Computed values

PET-MAD, on structures that it relaxed and DFT didn't gives the (111) surface of Pt1 Si2 (space group #225) (remark: on (111), O next to Si, H to Pt) a H$_2$O dissociation barrier starting from the gas-phase molecule, with energies and relaxed structures from a machine-learned interatomic potential of 0.40 eV, a H$_2$O dissociation barrier from the adsorbed state, with energies and relaxed structures from a machine-learned interatomic potential of 0.50 eV and a MLIP transition-state energy for H$_2$O dissociation on MLIP-relaxed structures of 0.40 eV.